Computed values

HSE06 gives a barium metatantalate(010) slab (C2/m) (7.8 Å film) an electron affinity χ of 1.90 eV.
MACE-MPA-0 (machine-learned potential) predicts that a W-for-As substitution (3-fold site) in diarsenic triselenide (C2/m) (1 in 12) (remark: doubtful: it includes the strain energy of another functional's geometry) has a substitution energy of 0.79 eV.
HISS gives a film, in (100) orientation, of Ba₂SrS₃ (about 11 Å thick ({110} on the underlying cubic axes), with Ca for the outermost Ba) an ionisation energy of 5.16 eV.
r²SCAN-L gives Ta₂Mo₃CrC₆ (P3m1) a DOS within ~0.4 eV of EF of 0.456 states/eV per atom.
MS2 predicts that AlB2-type tungsten diboride has a DOS within ~0.4 eV of EF of 0.454 states/eV per atom.
LDA predicts that the (110) surface of Ca2Mg3Y (P4/mmm) (10.8 Å film) has a DOS within ~0.2 eV of EF of 1.051 states/eV per atom.
PET-OMat-S (machine-learned potential) gives a dibismuth triselenide(100) slab (P2₁/m) (14.4 Å film) a surface energy γ of 0.08 J/m^2.
HISS+SOC predicts that a SrCoO₆At(11-20) slab (P312) (5.2 Å film) has an electron affinity χ of 4.70 eV.
r²SCAN+D3(BJ) gives a 2D sheet of Ta₂Se (P4/nmm) (1 layer) a work function of 3.66 eV.
HSE06 predicts that MnNiSe₂ (P-3m1) (remark: doubtful) has a maximum spin magnetic moment on a single atom of 4.434 μ_B.
PBEsol+DMFT gives Ti₂FeCoSb₂ (P-4m2) a largest paramagnetic-state d-shell local moment at long times of 0.763 μ_B and a largest instantaneous d-electron local moment of 1.789 μ_B.
PBEsol gives Ni₆InSn (P4/mmm) a lattice constant a of 3.680 Å and a lattice constant c of 7.359 Å.